DFT results

Ga-Zn-O in the amorphous phase (Ga:Zn at. ratio 5:1), Ga atom (bonded to 4 O; 3.88 Å from the defect) at an O vacancy holding one H (charge +1; as H on metal; the missing O was bonded to 2 Ga and 1 Zn; nearest metals Ga at 1.6 Å, Zn at 2.3 Å, Ga at 2.8 Å, Ga at 2.8 Å and Ga at 3.2 Å) by HSE06 on r2SCAN geometries (remark: such values missed their lab check; a learned potential made the glass; the sign means little, as η is near 1) -> NQCC C_Q for Ga-71 12.8 MHz
a-Ga<sub>2</sub>O<sub>3</sub>, Ga atom (bonded to 5 O; 2.48 Å from the defect) at interstitial H (charge -1; as a hydroxyl; nearest metals Ga at 2.5 Å, Ga at 2.6 Å, Ga at 2.9 Å, Ga at 3.2 Å and Ga at 3.2 Å) by LAK on r2SCAN geometries (remark: such values missed their lab check; a learned potential made the glass; it may ionize in a larger cell; metals trap two of the electrons) -> NQCC C_Q for Ga-71 -23.8 MHz
In-Ga-O in the amorphous phase (In:Ga at. ratio 1:5), Ga atom (bonded to 4 O; to 5 O without the defect; 3.56 Å from the defect) at an O vacancy (charge 0; the missing O was bonded to 1 In and 2 Ga; nearest metals In at 1.4 Å, Ga at 1.5 Å, Ga at 2.5 Å, In at 3.4 Å and Ga at 3.6 Å) by LAK on r2SCAN geometries (remark: such values missed their lab check; a learned potential made the glass; the sign means little, as η is near 1) -> NQCC C_Q for Ga-71 12.0 MHz